Computed values

Within HSE06, H_i in a-In-W-O (In:W = 14:1) (remark: a learned potential made the glass; not checked against measurements; the RPA puts such levels lower in energy; single trapped electrons weren't searched, and may be lower in hybrids; some of its traps are shallow in r2SCAN, and may ionise in a larger cell) is found to have a std. dev. over samples of the +1/-1 transition energy level, most stable site for each charge of 0.16 eV.